Computed values

DFT (r2SCAN) gives BaNiPu2S4 [Cmcm] a C44 of 33.7 GPa, a C55 of 33.5 GPa and a C66 of 50.0 GPa. DFT (r2SCAN) gives Ca2InSi [P21/m] a C11 of 83.3 GPa, a C12 of 23.8 GPa, a C13 of 25.1 GPa, a C22 of 101 GPa, a C23 of 24.3 GPa and a C33 of 70.7 GPa. DFT (r2SCAN) gives Ta2NiGa3 [P63/mmc] a C11 of 329 GPa, a C12 of 111 GPa, a C13 of 115 GPa, a C33 of 387 GPa and a C44 of 114 GPa. DFT (r2SCAN) predicts that Pt9Zn2In [P4/mmm] has a C11 of 294 GPa, a C12 of 201 GPa, a C13 of 197 GPa, a C33 of 290 GPa, a C44 of 93.5 GPa and a C66 of 98.9 GPa. DFT (r2SCAN) gives TaNiRhZn [I-4m2] a C11 of 253 GPa, a C12 of 221 GPa, a C13 of 181 GPa, a C33 of 339 GPa, a C44 of 102 GPa and a C66 of 165 GPa. DFT (r2SCAN) gives Ba7Sr4Ca [C2/m] a C44 of 5.1 GPa, a C55 of 7.0 GPa, a C66 of 7.3 GPa, a C15 of -3.2 GPa, a C25 of 4.0 GPa and a C35 of -0.2 GPa. DFT (r2SCAN) predicts that Y2Ni2Cu [C2/c] has a C46 of 7.0 GPa. DFT (r2SCAN) predicts that Sc6CuSb2 [P-62m] has a C11 of 140 GPa, a C12 of 46.8 GPa, a C13 of 54.1 GPa, a C33 of 95.9 GPa and a C44 of 52.7 GPa. DFT (r2SCAN) predicts that InAsO4·H2O [P-1] has a C24 of 4.1 GPa, a C25 of -1.7 GPa, a C26 of 5.9 GPa, a C34 of -9.7 GPa, a C35 of -2.4 GPa and a C36 of -5.1 GPa. r2SCAN+rVV10 gives SrCaZnSbAs [Cmc21] a C44 of 18.7 GPa, a C55 of 35.6 GPa and a C66 of 41.9 GPa. DFT (r2SCAN) gives BaHfS3 [Pnma] a C44 of 36.5 GPa, a C55 of 31.6 GPa and a C66 of 46.1 GPa. DFT (r2SCAN) predicts that Hf2FeIr9 [P4/mmm] has a C11 of 442 GPa, a C12 of 230 GPa, a C13 of 232 GPa, a C33 of 451 GPa, a C44 of 209 GPa and a C66 of 218 GPa. r2SCAN+rVV10 predicts that Ca6TeSe5 [C2/m] has a C44 of 42.0 GPa, a C55 of 42.3 GPa, a C66 of 34.8 GPa, a C15 of -10.1 GPa, a C25 of 10.0 GPa and a C35 of -0.1 GPa. r2SCAN+U predicts that VSb(PO4)2 [P21/m] has a C46 of 4.4 GPa. r2SCAN+U predicts that CuMn2CrO6 [P1] has a C44 of 64.7 GPa, a C55 of 95.0 GPa, a C66 of 95.3 GPa, a C14 of 0.8 GPa, a C15 of -1.1 GPa and a C16 of 21.3 GPa. DFT (r2SCAN) gives NiPtGa [C2/m] a C44 of 96.2 GPa, a C55 of 46.7 GPa, a C66 of 88.8 GPa, a C15 of 0.9 GPa, a C25 of -2.0 GPa and a C35 of -11.4 GPa. DFT (r2SCAN) predicts that CuGeF6 [P21/c] has a C46 of 7.0 GPa. DFT (r2SCAN) predicts that Cu2P [Fm-3m] has a C11 of 183 GPa, a C12 of 107 GPa and a C44 of 60.6 GPa. r2SCAN+rVV10 gives La4Ge2SeS [P2/m] a C11 of 111 GPa, a C12 of 34.8 GPa, a C13 of 45.5 GPa, a C22 of 111 GPa, a C23 of 50.5 GPa and a C33 of 98.8 GPa. r2SCAN+U predicts that CuFe5(PO4)6 [R3] has a C11 of 250 GPa, a C12 of 129 GPa, a C13 of 101 GPa, a C33 of 216 GPa, a C44 of 51.3 GPa and a C14 of 4.0 GPa. r2SCAN+U predicts that Cu2NiO2 [C2/c] has a C46 of -8.8 GPa. DFT (r2SCAN) predicts that Sr2PbGe2 [Cmmm] has a C11 of 87.4 GPa, a C12 of 22.9 GPa, a C13 of 24.4 GPa, a C22 of 84.1 GPa, a C23 of 14.5 GPa and a C33 of 79.0 GPa. r2SCAN+rVV10 predicts that CuAlP2Se6 [R3] has a C15 of 2.1 GPa. DFT (r2SCAN) gives Pd8Au2Sn [C2/m] a C44 of 67.5 GPa, a C55 of 29.2 GPa, a C66 of 65.4 GPa, a C15 of -18.2 GPa, a C25 of -4.7 GPa and a C35 of 21.4 GPa.